## Co4 Ni4 Pt1 (I4/mmm)
r²SCAN results
N(E) within ~0.2 eV of EF: 0.840 states/eV per atom
degree of spin polarisation around EF: -66.44 %
largest local magnetic moment (spin contribution): 1.961 Bohr magnetons

## Cd2Al3GaTe8 (C2), on the lattice of Mg2Al3GaTe8
r²SCAN results
hole effective mass (harmonic mean over directions): 0.355 m_0

## Fe4Si3Ge3 (C222), -1.5% uniaxial strain along [001]
r²SCAN results
strain energy: 2.284 meV atom⁻¹
longitudinal stress in uniaxial tension (+) or compression (−): -3.842 GPa

## Ge1 Pt3 Sc1 (P4mm)
r²SCAN results
N(E) within ~0.2 eV of EF: 0.360 states/eV per atom
Hill-averaged shear modulus GH: 47.58 GPa
Hill Young's modulus EH: 128.1 GPa
elastic constant C11: 204.1 GPa
elastic constant C12: 114.6 GPa
elastic constant C13: 95.37 GPa

## In1 Mg2 O6 Sb1 (R3)
GGA-PBEsol results
theoretical VBM–CBM gap: 2.29 eV

## Ge1 Mg3 O8 Sn4 (Pm), external pressure of 6 GPa
rev-vdW-DF2 results
ρ_calc: 5.441 g cm⁻³
average nearest-neighbor distance: 2.024 Å
shortest bond length from Mg to its first coordination sphere: 1.939 Å
distance from magnesium to the furthest atom in its first coordination sphere: 2.262 Å
relative volume variation: -11.93 %

## α-tin monoxide, uniaxial [110] strain of +1.2%
HSE06+D3(BJ) results
remark: doubtful: the gap is so narrow that the bands may be crossed or inverted
theoretical smallest valence-to-conduction band gap at the same k-point: 2.384 eV
measured: unstrained SnO (P4/nmm): smallest direct gap = 2.27 eV

## Pt5 Sn2 (P4/mmm)
GGA-PBEsol results
E_f: -0.37 eV atom⁻¹